Calculated properties

O vacancy in the vicinity of the a-In2O3/a-HfO2 interface, depth in a-In2O3 = 0.6 Å, relative to interface 1 by TASK (remark: one site in one model; one charge is only metastable; the glass itself may hold the carrier; includes a wider rearrangement of the stack; a lower structure may be missing; the same calculation in HSE06 missed its lab check) → (+2/+1) charge transition level above the a-In2O3 VBM 2.65 eV